Relaxed structures from a DFT study of an O vacancy near the interface of amorphous SiO2 on β-Ga2O3(-201)

They can include metastable forms and reference structures, such as a clean host or a free molecule. Learned potentials proposed many of the starting structures, and made any amorphous part.

A periodic cell (Ga60O155Si33, charge +1, net moment 1 μB), relaxed in r2SCAN:
248
Lattice="10.5862 0 0 0.3246 10.5813 0 0 0 27.0751" pbc="T T T"
O 5.852 7.334 0.318
Ga 7.99 0.622 0.375
Ga 3.879 6.847 0.386
Ga 10.286 2.885 0.634
Ga 1.764 4.739 0.758
O 9.759 1.123 0.869
O 3.514 5.143 0.902
O 8.048 9.415 0.867
O 8.998 6.577 1.059
Ga 6.356 8.888 1.206
O 2.034 0.388 1.259
O 1.397 3.054 1.267
O 10.765 8.919 1.252
O 6.913 1.675 1.383
O 2.966 8.032 1.427
O 4.108 2.403 1.499
O 6.332 4.559 1.479
O 5.082 10.114 1.461
O 9.077 3.882 1.551
O 0.818 6.018 1.658
Ga 9.041 8.428 2.186
Ga 0.125 0.092 2.315
Ga 5.306 1.213 2.319
Ga 7.467 3.23 2.301
Ga 4.581 4.09 2.26
Ga 3.484 9.653 2.427
Ga 2.478 2.102 2.481
Ga 6.669 6.062 2.49
Ga 1.402 7.567 2.506
Ga 9.722 5.444 2.554
O 7.082 7.927 2.801
O 9.492 10.013 3.241
O 5.046 5.748 3.33
O 0.794 1.495 3.382
O 5.81 2.907 3.449
O 10.04 7.293 3.409
O 1.69 9.326 3.35
O 3.514 0.743 3.471
O 3.024 3.671 3.464
O 8.019 5.29 3.526
O 6.381 0.055 3.557
O 8.547 2.245 3.626
O 4.508 8.538 3.632
O 0.158 4.359 3.729
O 2.305 6.504 3.774
Ga 8.032 0.577 4.17
Ga 10.226 2.671 4.228
Ga 6.151 9.044 4.227
Ga 1.859 4.791 4.282
Ga 4.008 6.894 4.28
Ga 3.424 0.936 5.331
Ga 5.61 3.08 5.274
Ga 9.951 7.325 5.297
Ga 1.544 9.434 5.256
Ga 7.819 5.203 5.383
O 5.128 1.39 5.837
O 1.052 7.761 5.84
O 3.236 9.827 5.831
O 7.309 3.521 5.861
O 9.514 5.646 5.903
O 0.048 0.045 6.008
O 7.893 0.702 6.034
O 6.588 6.411 5.993
O 8.724 8.511 5.959
O 6.022 9.151 6.045
O 2.264 2.145 6.076
O 10.099 2.81 6.084
O 4.449 4.259 6.064
O 1.692 4.909 6.123
O 3.853 7.027 6.105
Ga 9.392 10.033 7.037
Ga 6.112 0.357 7.118
Ga 0.708 1.558 7.097
Ga 8.318 2.446 7.091
Ga 2.911 3.664 7.131
Ga 10.529 4.537 7.14
Ga 5.061 5.788 7.105
Ga 2.089 6.662 7.105
Ga 7.206 7.921 7.088
Ga 4.241 8.797 7.123
O 9.509 1.207 8.085
O 3.294 5.408 8.116
O 0.554 6.077 8.142
O 5.462 7.547 8.074
O 2.693 8.198 8.104
O 7.624 9.667 8.06
O 4.868 10.354 8.088
O 6.789 1.866 8.157
O 1.117 3.3 8.163
O 8.96 3.947 8.165
O 10.426 8.936 8.22
O 1.723 0.472 8.304
O 6.122 4.708 8.288
O 8.264 6.806 8.258
O 3.944 2.594 8.352
Ga 9.946 7.275 8.831
Ga 7.787 5.149 8.91
Ga 1.518 9.386 8.86
Ga 3.394 0.934 8.975
Ga 5.615 3.058 8.957
Ga 9.368 1.325 9.936
Ga 5.281 7.673 9.947
Ga 7.444 9.814 9.943
Ga 0.967 3.414 10.048
Ga 3.136 5.523 9.978
O 4.841 5.963 10.433
O 7.01 8.082 10.377
O 9.175 10.223 10.379
O 0.441 1.75 10.57
O 2.653 3.866 10.593
O 4.189 8.926 10.649
O 2.026 6.768 10.74
O 9.825 7.299 10.676
O 1.323 9.413 10.687
O 5.986 0.372 10.781
O 3.164 1.142 10.781
O 5.636 3.233 10.801
O 7.673 5.196 10.769
O 10.365 4.567 10.916
O 8.339 2.273 11.247
Ga 7.992 7.036 11.598
Ga 10.234 9.164 11.609
Ga 0.5 6.173 11.687
Ga 2.702 8.368 11.722
Ga 5.757 4.921 11.768
Ga 1.503 0.699 11.913
Ga 4.679 10.454 11.936
Ga 6.444 1.836 11.953
Ga 3.563 2.798 12.002
Ga 8.782 4.125 11.978
O 8.656 8.647 12.449
O 10.395 0.159 12.64
O 6.383 6.471 12.599
O 2.956 9.997 12.678
O 4.783 1.586 12.769
O 4.215 4.425 12.792
O 0.701 7.849 12.823
Ga 9.139 1.4 12.936
O 1.947 2.309 12.922
O 8.983 5.94 12.931
O 1.432 5.151 13
O 3.662 7.274 12.953
O 7.026 3.669 13.108
O 5.722 9.373 13.14
O 7.49 0.739 13.326
O 9.707 3.093 13.342
Ga 7.494 9.507 13.539
Ga 3.11 5.681 13.568
Ga 0.859 3.538 13.742
Ga 5.392 7.639 13.664
Si 8.414 6.559 14.408
O 7.393 7.839 14.51
Si 0.556 7.867 14.459
Si 7.005 3.836 14.765
O 0.851 9.367 14.941
O 9.781 7.193 15.041
O 7.777 5.234 15.131
O 1.674 6.865 15.065
O 5.474 3.886 15.317
O 4.827 7.275 15.341
O 0.734 4.2 15.45
O 7.67 2.539 15.492
O 9.224 0.356 15.615
O 3.152 5.132 15.558
Si 1.522 5.496 15.946
Si 0.456 10.412 16.099
O 1.114 1.117 16.278
O 3.19 2.759 16.315
Si 4.183 4.024 16.25
Si 8.092 1.262 16.386
Si 4.852 8.066 16.702
O 3.892 9.394 16.821
O 6.834 0.38 16.911
O 6.373 8.51 17.125
Si 2.101 1.994 17.243
O 1.026 5.919 17.402
O 0.476 9.531 17.446
O 8.909 1.728 17.692
O 4.598 4.511 17.73
O 4.244 7.109 17.875
Si 6.732 9.809 18.011
O 3.035 1.084 18.172
O 8.114 4.158 18.178
O 1.28 2.947 18.276
Si 3.795 10.132 18.275
Si 4.895 5.849 18.61
O 9.199 6.411 18.713
Si 8.449 2.734 18.849
O 6.485 6.125 18.755
Si 0.237 6.249 18.788
O 5.34 10.13 18.834
Si 0.977 9.214 18.955
O 7.967 9.552 19.046
Si 7.921 5.487 19.086
O 2.565 9.488 19.139
O 0.778 7.657 19.33
O 7.066 2.224 19.533
Si 0.636 3.396 19.703
O 0.598 5.017 19.771
O 10.529 10.119 19.847
O 9.71 2.829 19.853
O 4.173 5.717 20.05
Si 8.977 9.844 20.294
O 7.903 5.042 20.65
Si 6.881 1.628 21.035
O 1.441 2.858 20.992
O 8.037 0.501 21.136
O 5.403 0.986 21.234
Si 4.34 4.651 21.267
O 9.125 8.591 21.328
O 3.284 10.239 21.829
Si 7.199 4.49 22.004
O 7.176 2.862 22.052
O 5.671 5.04 22.127
Si 4.158 0.732 22.234
O 2.986 4.644 22.204
Si 2.246 3.2 22.351
O 3.441 2.138 22.528
O 0.898 8.791 22.689
Si 9.82 8.673 22.794
Si 2.228 9.707 22.994
O 8.036 5.075 23.244
O 9.202 10.007 23.487
O 4.82 0.238 23.629
O 1.308 0.481 23.637
O 9.291 7.382 23.623
O 1.278 3.087 23.669
O 3.253 9.072 24.097
Si 8.248 6.306 24.251
Si 0.796 1.754 24.454
O 9.787 1.616 24.64
O 6.789 6.9 24.676
Si 4.457 9.947 24.79
Si 8.918 0.241 24.87
O 5.587 9.015 25.46
O 8.822 5.755 25.636
O 7.614 0.703 25.671
O 4.195 6.739 25.66
Si 5.65 7.413 25.665
O 9.918 9.721 25.887
O 3.579 0.315 25.986
O 1.355 1.635 26.003
O 0.291 7.267 26.31
O 1.802 9.497 26.327
Si 2.136 0.358 26.686
O 0.194 4.628 26.724
Si 0.389 8.832 26.676
Si 9.879 6.055 26.799

A periodic cell (Ga60O155Si33), relaxed in r2SCAN:
248
Lattice="10.5862 0 0 0.3246 10.5813 0 0 0 27.0751" pbc="T T T"
Ga 4.105 6.836 0.223
Ga 8.002 0.589 0.396
Ga 10.26 2.872 0.644
Ga 1.756 4.753 0.666
O 3.515 5.164 0.774
O 9.798 1.082 0.851
O 5.822 7.169 0.857
O 8.053 9.385 0.897
O 1.442 3 1.06
O 8.958 6.521 1.065
O 2.141 0.284 1.176
Ga 6.375 8.828 1.312
O 10.768 8.864 1.268
O 6.954 1.638 1.432
O 6.301 4.468 1.448
O 3.054 7.982 1.36
O 4.137 2.377 1.465
O 5.153 10.115 1.523
O 9.078 3.843 1.588
O 0.84 5.956 1.692
Ga 4.558 4.094 2.191
Ga 0.151 0.052 2.287
Ga 7.446 3.239 2.33
Ga 6.585 6.101 2.307
Ga 9.033 8.437 2.275
Ga 5.326 1.212 2.356
Ga 2.488 2.083 2.37
Ga 1.504 7.53 2.409
Ga 3.538 9.601 2.403
Ga 9.697 5.446 2.549
O 7.192 7.978 2.963
O 0.805 1.514 3.286
O 1.717 9.305 3.318
O 9.528 10.03 3.272
O 2.972 3.685 3.358
O 7.945 5.285 3.448
O 5.073 5.679 3.36
O 10.032 7.263 3.421
O 3.498 0.747 3.453
O 5.788 2.873 3.464
O 6.374 0.085 3.647
O 8.546 2.258 3.667
O 0.14 4.361 3.738
O 4.54 8.532 3.671
O 2.322 6.532 3.789
Ga 8.042 0.588 4.184
Ga 10.245 2.661 4.205
Ga 1.852 4.811 4.234
Ga 4.051 6.864 4.263
Ga 6.198 9.03 4.263
Ga 1.546 9.415 5.221
Ga 3.416 0.933 5.301
Ga 5.598 3.074 5.274
Ga 7.775 5.216 5.296
Ga 9.937 7.314 5.29
O 3.22 9.834 5.843
O 5.098 1.4 5.88
O 7.287 3.544 5.875
O 9.465 5.64 5.894
O 1.031 7.766 5.854
O 0.055 0.035 6.004
O 6.582 6.412 6.019
O 8.725 8.507 5.993
O 7.892 0.709 6.061
O 2.26 2.141 6.075
O 10.101 2.803 6.078
O 4.439 4.253 6.078
O 1.686 4.91 6.099
O 3.854 7.024 6.106
O 6.016 9.156 6.086
Ga 9.393 10.035 7.042
Ga 6.099 0.357 7.131
Ga 0.704 1.555 7.087
Ga 8.305 2.454 7.083
Ga 2.899 3.665 7.123
Ga 10.512 4.539 7.11
Ga 5.056 5.786 7.107
Ga 2.086 6.662 7.085
Ga 7.201 7.918 7.108
Ga 4.236 8.797 7.119
O 9.504 1.215 8.091
O 3.28 5.411 8.124
O 0.54 6.078 8.13
O 5.449 7.543 8.099
O 2.686 8.197 8.111
O 7.616 9.673 8.085
O 4.858 10.35 8.122
O 6.78 1.873 8.185
O 1.11 3.313 8.161
O 8.957 3.942 8.181
O 1.707 0.485 8.323
O 6.102 4.718 8.327
O 8.251 6.812 8.298
O 10.413 8.95 8.252
O 3.925 2.61 8.383
Ga 9.943 7.276 8.836
Ga 7.78 5.145 8.921
Ga 1.517 9.389 8.863
Ga 3.382 0.942 8.981
Ga 5.601 3.064 8.983
Ga 9.341 1.353 9.936
Ga 0.953 3.433 10.039
Ga 3.128 5.532 9.98
Ga 5.266 7.675 9.964
Ga 7.421 9.83 9.954
O 6.989 8.1 10.411
O 9.145 10.26 10.411
O 4.821 5.972 10.483
O 0.409 1.781 10.586
O 2.632 3.886 10.622
O 9.82 7.317 10.691
O 4.18 8.926 10.685
O 1.315 9.434 10.697
O 5.971 0.378 10.827
O 3.146 1.151 10.795
O 5.61 3.248 10.842
O 7.66 5.208 10.797
O 2.026 6.78 10.765
O 10.358 4.585 10.937
O 8.311 2.303 11.28
Ga 7.973 7.049 11.618
Ga 10.217 9.183 11.608
Ga 0.496 6.191 11.699
Ga 5.734 4.933 11.83
Ga 2.692 8.376 11.751
Ga 1.485 0.706 11.905
Ga 6.417 1.851 11.992
Ga 3.541 2.811 12.024
Ga 8.772 4.15 11.999
Ga 4.66 10.459 11.962
O 8.645 8.661 12.473
O 6.365 6.491 12.644
O 10.378 0.176 12.65
O 2.935 10.011 12.697
O 4.754 1.595 12.799
O 0.701 7.878 12.835
Ga 9.123 1.419 12.942
O 1.923 2.314 12.935
O 4.192 4.428 12.865
O 1.421 5.168 13.022
O 8.97 5.964 12.959
O 3.653 7.296 13.016
O 6.955 3.712 13.201
O 5.692 9.386 13.194
O 7.476 0.761 13.358
O 9.683 3.116 13.363
Ga 7.472 9.528 13.546
Ga 3.092 5.701 13.614
Ga 0.845 3.55 13.747
Ga 5.382 7.649 13.744
Si 8.41 6.597 14.433
Si 0.56 7.911 14.469
O 7.374 7.867 14.541
Si 6.969 3.899 14.859
O 9.774 7.259 15.05
O 0.873 9.41 14.955
O 1.66 6.876 15.062
O 7.794 5.28 15.183
O 4.811 7.25 15.43
O 7.646 2.579 15.537
O 0.747 4.203 15.46
O 9.256 0.429 15.622
O 5.497 4.019 15.576
O 3.14 5.186 15.699
Si 1.5 5.517 15.965
Si 0.486 10.476 16.102
O 1.14 1.185 16.319
Si 8.094 1.293 16.4
O 3.235 2.832 16.494
Si 4.174 4.143 16.485
Si 4.835 8.049 16.792
O 6.839 0.377 16.881
O 3.888 9.394 16.854
O 6.365 8.504 17.155
Si 2.103 2.04 17.338
O 0.924 5.968 17.378
O 0.5 9.585 17.441
O 8.884 1.737 17.731
O 4.445 4.632 18.019
Si 6.733 9.825 17.998
O 4.238 7.189 18.055
O 8.086 4.168 18.191
O 2.991 1.071 18.252
Si 3.792 10.13 18.309
O 1.284 2.981 18.382
O 9.106 6.472 18.683
Si 10.725 6.308 18.752
O 5.351 10.165 18.835
Si 8.43 2.752 18.884
Si 4.847 5.966 18.91
O 6.454 6.156 18.854
Si 0.979 9.232 18.945
O 7.985 9.567 19.002
Si 7.885 5.493 19.107
O 2.57 9.448 19.156
O 0.72 7.689 19.303
O 7.049 2.236 19.574
O 0.482 5.102 19.749
Si 0.595 3.493 19.771
O 10.538 10.123 19.844
O 9.696 2.848 19.885
Si 8.984 9.828 20.257
O 4.335 6.009 20.458
O 7.921 4.994 20.646
O 8.103 0.488 21.103
Si 6.934 1.583 21.066
O 1.38 3.181 21.128
O 5.491 0.901 21.318
O 9.032 8.588 21.302
O 3.284 10.347 21.669
Si 7.339 4.368 22.027
O 3.552 2.369 22.132
O 7.344 2.75 22.1
Si 4.455 5.694 22.105
Si 4.104 0.869 22.152
O 5.779 4.749 22.189
Si 2.363 3.416 22.387
O 0.827 8.842 22.441
O 3.073 4.874 22.455
Si 9.781 8.704 22.743
Si 2.096 9.837 22.726
O 1.135 0.649 23.208
O 8.338 4.927 23.161
O 9.29 10.065 23.499
O 9.296 7.396 23.574
O 4.425 0.541 23.705
O 1.536 3.113 23.778
O 2.944 9.177 23.926
Si 8.269 6.236 24.109
O 6.711 6.598 24.173
Si 5.151 7.042 24.159
O 5.428 8.664 24.19
Si 0.998 1.71 24.401
Si 4.344 9.789 24.511
O 10.024 1.594 24.85
Si 9.038 0.262 24.917
O 4.258 6.709 25.469
O 8.676 5.832 25.604
O 7.718 0.76 25.673
O 1.851 1.313 25.734
O 9.913 9.664 25.906
O 4.139 10.188 26.075
O 10.805 7.195 26.311
O 1.796 9.307 26.31
Si 2.343 0.045 26.631
O 10.678 4.616 26.704
Si 0.36 8.746 26.69
Si 9.758 6.021 26.765

A periodic cell (Ga60O155Si33, charge +2), relaxed in r2SCAN:
248
Lattice="10.5862 0 0 0.3246 10.5813 0 0 0 27.0751" pbc="T T T"
O 5.855 7.406 0.282
Ga 8.002 0.641 0.403
Ga 3.893 6.873 0.369
Ga 10.29 2.905 0.684
Ga 1.783 4.749 0.775
O 9.777 1.136 0.876
O 3.534 5.165 0.879
O 8.065 9.431 0.877
O 9.01 6.601 1.079
Ga 6.376 8.909 1.247
O 2.043 0.389 1.279
O 1.415 3.061 1.273
O 10.784 8.934 1.258
O 6.918 1.696 1.395
O 2.98 8.045 1.426
O 4.115 2.417 1.51
O 6.341 4.585 1.5
O 5.091 10.13 1.475
O 9.076 3.91 1.571
O 0.82 6.036 1.648
Ga 9.058 8.434 2.196
Ga 0.139 0.1 2.338
Ga 5.313 1.229 2.338
Ga 7.471 3.246 2.326
Ga 4.59 4.106 2.269
Ga 3.499 9.661 2.448
Ga 2.49 2.116 2.504
Ga 6.675 6.067 2.541
Ga 1.419 7.576 2.512
Ga 9.728 5.463 2.584
O 7.091 7.932 2.813
O 9.504 10.02 3.25
O 0.804 1.51 3.392
O 5.045 5.753 3.352
O 10.054 7.3 3.423
O 1.704 9.331 3.362
O 3.526 0.754 3.487
O 5.818 2.916 3.463
O 3.032 3.692 3.466
O 6.397 0.056 3.562
O 8.561 2.249 3.633
O 8.03 5.294 3.557
O 4.523 8.542 3.642
O 0.173 4.366 3.735
O 2.313 6.51 3.777
Ga 8.045 0.582 4.186
Ga 10.235 2.681 4.246
Ga 1.869 4.801 4.302
Ga 4.011 6.904 4.299
Ga 6.159 9.056 4.251
Ga 5.619 3.079 5.292
Ga 9.961 7.326 5.315
Ga 1.554 9.431 5.273
Ga 3.435 0.935 5.351
Ga 7.831 5.201 5.416
O 5.141 1.387 5.849
O 3.248 9.824 5.843
O 7.319 3.516 5.876
O 9.528 5.645 5.919
O 1.063 7.758 5.854
O 0.056 0.044 6.017
O 7.902 0.7 6.047
O 6.594 6.41 6.009
O 8.729 8.509 5.971
O 2.272 2.145 6.086
O 10.107 2.811 6.099
O 4.456 4.257 6.078
O 1.701 4.909 6.139
O 3.859 7.028 6.122
O 6.03 9.151 6.065
Ga 9.4 10.029 7.048
Ga 6.119 0.355 7.136
Ga 0.717 1.555 7.108
Ga 8.326 2.442 7.106
Ga 2.919 3.661 7.145
Ga 5.067 5.785 7.12
Ga 2.096 6.661 7.124
Ga 7.213 7.919 7.105
Ga 4.246 8.796 7.144
Ga 10.538 4.535 7.16
O 9.517 1.2 8.094
O 3.302 5.404 8.13
O 5.468 7.544 8.091
O 2.7 8.195 8.124
O 7.632 9.662 8.076
O 4.875 10.352 8.106
O 6.798 1.86 8.174
O 1.125 3.294 8.176
O 8.967 3.944 8.179
O 0.564 6.073 8.163
O 10.432 8.934 8.234
O 1.729 0.469 8.318
O 6.127 4.704 8.303
O 8.27 6.801 8.272
O 3.95 2.59 8.366
Ga 9.951 7.272 8.843
Ga 7.793 5.144 8.923
Ga 1.524 9.383 8.876
Ga 3.4 0.93 8.989
Ga 5.622 3.052 8.968
Ga 9.374 1.31 9.941
Ga 3.143 5.51 9.988
Ga 5.287 7.664 9.962
Ga 7.45 9.801 9.957
Ga 0.972 3.4 10.059
O 7.016 8.069 10.398
O 9.179 10.213 10.401
O 4.845 5.956 10.453
O 0.442 1.738 10.588
O 2.655 3.856 10.61
O 9.83 7.289 10.69
O 4.198 8.914 10.674
O 1.331 9.402 10.704
O 5.992 0.35 10.808
O 3.169 1.129 10.797
O 5.637 3.219 10.815
O 7.674 5.184 10.784
O 2.041 6.751 10.772
O 10.369 4.553 10.928
O 8.343 2.258 11.252
Ga 7.995 7.022 11.613
Ga 10.239 9.149 11.623
Ga 0.502 6.16 11.692
Ga 2.711 8.356 11.74
Ga 5.763 4.909 11.774
Ga 1.508 0.681 11.925
Ga 6.446 1.82 11.964
Ga 3.569 2.776 12.005
Ga 8.788 4.109 11.983
Ga 4.686 10.436 11.96
O 8.664 8.626 12.474
O 6.388 6.449 12.628
O 10.402 0.141 12.66
O 2.961 9.983 12.698
O 4.788 1.571 12.788
O 4.222 4.404 12.803
O 0.703 7.828 12.835
Ga 9.142 1.384 12.918
O 1.954 2.291 12.937
O 8.984 5.922 12.946
O 1.422 5.136 13.02
O 3.669 7.27 12.993
O 7.039 3.644 13.114
O 5.72 9.356 13.181
O 7.498 0.726 13.346
O 9.704 3.075 13.354
Ga 3.108 5.661 13.54
Ga 7.498 9.493 13.548
Ga 0.857 3.513 13.745
Ga 5.402 7.617 13.7
Si 8.413 6.538 14.419
Si 0.555 7.841 14.467
O 7.395 7.822 14.539
Si 7.018 3.81 14.763
O 0.851 9.341 14.953
O 7.777 5.211 15.148
O 1.68 6.848 15.078
O 9.785 7.164 15.059
O 5.479 3.849 15.302
O 4.846 7.235 15.391
O 7.67 2.519 15.52
O 0.74 4.166 15.465
O 3.154 5.104 15.574
O 9.209 0.308 15.651
Si 1.521 5.472 15.939
Si 0.451 10.381 16.105
Si 4.178 3.97 16.21
O 1.09 1.102 16.288
O 3.191 2.707 16.302
Si 8.081 1.23 16.394
Si 4.851 8.024 16.747
O 6.821 0.351 16.931
O 3.888 9.343 16.875
Si 2.091 1.97 17.234
O 6.362 8.463 17.206
O 1.015 5.907 17.399
O 0.512 9.507 17.459
O 8.89 1.696 17.714
O 4.623 4.423 17.709
O 4.239 7.041 17.929
Si 6.729 9.793 18.041
O 3.009 1.061 18.184
O 8.149 4.162 18.192
O 1.298 2.946 18.281
Si 3.797 10.118 18.306
Si 4.92 5.753 18.558
O 9.19 6.435 18.731
Si 8.461 2.726 18.848
O 6.473 6.072 18.814
Si 0.234 6.259 18.772
O 5.341 10.137 18.867
Si 1 9.202 18.966
Si 7.943 5.481 19.099
O 7.968 9.55 19.078
O 2.587 9.463 19.19
O 0.794 7.645 19.346
O 7.074 2.27 19.569
Si 0.631 3.413 19.683
O 0.582 5.029 19.766
O 9.72 2.823 19.858
O 10.554 10.113 19.852
O 4.173 5.47 20.023
Si 9.006 9.839 20.299
O 7.901 5.053 20.677
O 1.439 2.94 21.004
O 8.101 0.521 21.134
Si 6.938 1.624 21.051
O 5.461 0.993 21.247
O 9.144 8.601 21.347
Si 4.267 5.024 21.511
O 3.301 10.347 21.811
Si 7.282 4.466 22.039
O 7.213 2.855 22.091
Si 4.18 0.822 22.215
O 5.672 4.942 22.173
O 3.561 2.327 22.334
O 2.924 4.753 22.279
Si 2.228 3.229 22.362
O 0.924 8.851 22.685
Si 9.842 8.706 22.812
Si 2.252 9.774 22.978
O 8.05 5.104 23.273
O 9.216 10.037 23.497
O 1.364 0.562 23.607
O 9.326 7.402 23.633
O 4.758 0.413 23.663
O 1.342 3.112 23.708
O 3.292 9.126 24.051
Si 8.279 6.344 24.289
Si 0.825 1.774 24.495
O 9.819 1.633 24.643
O 6.801 6.915 24.663
Si 4.474 10.009 24.784
Si 8.94 0.26 24.893
O 5.642 9.063 25.346
O 4.211 6.804 25.629
Si 5.669 7.476 25.649
O 7.642 0.733 25.689
O 8.844 5.786 25.664
O 9.943 9.729 25.884
O 3.607 0.305 26.028
O 1.4 1.639 26.017
O 0.313 7.279 26.317
O 1.82 9.508 26.317
Si 2.158 0.355 26.718
O 0.207 4.633 26.736
Si 0.41 8.842 26.688
Si 9.91 6.07 26.837
